DFT results

AgPtF4 [I4/mcm] by r2SCAN => average volume per atom 14.1 A^3/atom